Calculated properties

We ran r2SCAN on Na4Li8Sn3Sb in P63mc and found that its ΔHf is -0.42 eV atom⁻¹.
We ran r2SCAN on trigonal BaMgPt2O6 in #162 and found that its ΔHf is -1.65 eV atom⁻¹.
When cubic LiTaIrIn in #216 is calculated with r2SCAN, the ΔHf is -0.50 eV atom⁻¹.
When monoclinic Rb3Ca2VMo2O12 in #15 is calculated with r2SCAN, the ΔHf is -2.59 eV atom⁻¹.
When LiBaN2 in Amm2 is calculated with r2SCAN, the ΔHf is -0.40 eV atom⁻¹.
When TiNb2 in Fmmm is calculated with r2SCAN+rVV10, the ΔHf is 0.03 eV atom⁻¹.
When tetragonal MoAlGe2 in #102 is calculated with r2SCAN, the ΔHf is 0.02 eV atom⁻¹.
We ran HSE06 on cubic HgZn7Te8 in #216 and found that its ΔHf is -0.57 eV atom⁻¹.
We ran r2SCAN on orthorhombic MgBeSiO4 in #63 and found that its ΔHf is -2.97 eV atom⁻¹.
When orthorhombic Ti2Ta2O9 in #59 is calculated with r2SCAN, the ΔHf is -3.16 eV atom⁻¹.
We ran r2SCAN+rVV10 on tetragonal Cd2ZnAs2 in #142 and found that its ΔHf is -0.16 eV atom⁻¹.
We ran r2SCAN on orthorhombic Cs3Ag in #63 (no spin) and found that its ΔHf is 0.04 eV atom⁻¹.
We ran HSE06 on monoclinic ZnAs (zinc monoarsenide) in #14 and found that its ΔHf is -0.21 eV atom⁻¹.
When AlBO3 in P6322 is calculated with r2SCAN, the ΔHf is -2.86 eV atom⁻¹.
When tetragonal ScNi4As2 in #136 is calculated with r2SCAN, the ΔHf is -0.61 eV atom⁻¹.
We ran HSE06 on AlSbO4 in P2/c and found that its ΔHf is -2.13 eV atom⁻¹.
We ran r2SCAN on orthorhombic Zr3Si4Se in #59 and found that its ΔHf is -0.93 eV atom⁻¹.
When trigonal GeNbTe3 in #156 is calculated with r2SCAN+D4, the ΔHf is -0.32 eV atom⁻¹.
When monoclinic Zr4Mo3Re3Tc2 in #6 is calculated with r2SCAN, the ΔHf is -0.30 eV atom⁻¹.
We ran r2SCAN on monoclinic CeCmO4 in #11 and found that its ΔHf is -3.23 eV atom⁻¹.
When orthorhombic SmMoO3 in #62 is calculated with r2SCAN, the ΔHf is -2.78 eV atom⁻¹.
We ran optB86b-vdW on orthorhombic CsNdCuTe3 in #63 and found that its ΔHf is -0.94 eV atom⁻¹.
When orthorhombic KCuThS3 in #63 is calculated with r2SCAN+rVV10, the ΔHf is -1.69 eV atom⁻¹.
When PdF2-type zinc difluoride is calculated with r2SCAN, the ΔHf is -2.56 eV atom⁻¹. Measurements on ZnF2 (P42/mnm) find a formation enthalpy of -764.4 kJ/mol (298 K, fluorine bomb calorimetry).